Calculated properties

## Bi2CdO6 (P-31m)
DFT (r2SCAN) results
ΔHf: -0.96 eV/atom

## (11-20) Sc2Hf3Ir3Cu2Sn2Sb3 surface (P3m1)
DFT (r2SCAN) results
vacuum work function: 4.11 eV

## Cs2CuVTe4 (Fddd), (001) surface
r²SCAN+rVV10 results
specific surface energy: 0.17 J/m^2

## ordered ThCd0.5Zn0.5AsN (Pccm)
r²SCAN+rVV10 results
shear modulus G: 47 GPa
Young's modulus E: 119 GPa

## YbAl2Se4 (Cccm)
r²SCAN+rVV10 results
remark: no self-trapped carrier was found
hole self-trapping energy: 0.00 eV

## In2Se2S (R-3m)
r²SCAN+rVV10 results
ΔHf: -0.67 eV/atom

## copper molybdate-III, element: O
r²SCAN+U results
surface oxygen vacancy formation energy: 2.77 eV

## Ta2ReCoAl2 (C2/m)
DFT (r2SCAN) results
magnetic moment: 0.25 μB/atom

## Zr2TcFe (Fm-3m)
DFT (r2SCAN) results
magnetic moment: 0.00 μB/atom

## (131) LaCeNiCu2 surface (Cmcm)
DFT (PBEsol) results
specific surface energy: 1.07 J/m^2

## Cs2HgSnTe4 (I-42m)
hybrid DFT (HSE06) results
calculated smallest valence-to-conduction band separation at the same k-point: 1.82 eV

## Pt8PTe7 (R3m), element: H
DFT (r2SCAN) results
average binding energy per H atom in the voids: 0.32 eV
volumetric strain ΔV/V0 due to filling with H: 0.4 %

## Li2Pt6Ru3IrO12 (P312)
DFT (r2SCAN) results
B0: 179 GPa

## Y4Ir3 (I-43d)
DFT (r2SCAN) results
ρ: 9.87 g cm⁻³
energy relative to competing phases: 84 meV per atom
E_coh: 6.18 eV/atom
density of states at the Fermi energy: 0.46 per eV per atom

## (10-1) NbCu2Au15In2 surface (Pm)
DFT (r2SCAN) results
specific surface energy: 0.92 J/m^2

## LiAc3GeTe3 (I4132)
r²SCAN+rVV10 results
ρ: 6.72 g cm⁻³
energy relative to competing phases: 33 meV per atom
E_coh: 4.61 eV/atom

## Rh3TlAl2 (P4/mmm)
DFT (PBEsol) results
volume: 14.6 Å³/atom

## lead(II) oxide (Aem2)
r²SCAN+rVV10 results
ρ: 9.72 g cm⁻³
energy relative to competing phases: 17 meV per atom
E_coh: 4.23 eV/atom
lab value: PbO (phase not stated): density = 9.514 g/cm³ (288 K); PbO (red, P4/nmm): cohesive energy = 3.4214 eV per atom (0 K)

## Ba2IrPd (P-3m1), (10-10) surface
DFT (r2SCAN) results
specific surface energy: 0.53 J/m^2

## RbNaNi2Rh2AlSi3 (P4mm)
r²SCAN+rVV10 results
ρ: 4.94 g cm⁻³
E_coh: 4.61 eV/atom
density of states at the Fermi energy: 0.447 per eV per atom

## Li2GaAlTe2Se2 (Pc)
HSE06+D3 results
ΔHf: -0.93 eV/atom

## YFeWO6 (Pna21)
r²SCAN+U results
largest atom-resolved magnetic moment: 3.96 μB
magnetisation μ0M: 0.00 T
FM stabilisation energy against the most favourable competing order: -13 meV per magnetic atom

## Ti4Pt2CN2 (P-3m1)
DFT (r2SCAN) results
shear modulus G: 110 GPa
Young's modulus E: 287 GPa

## La3Y2Al3O12 (Ia-3d)
DFT (r2SCAN) results
ρ: 5.27 g cm⁻³
energy relative to competing phases: 47 meV per atom
E_coh: 6.88 eV/atom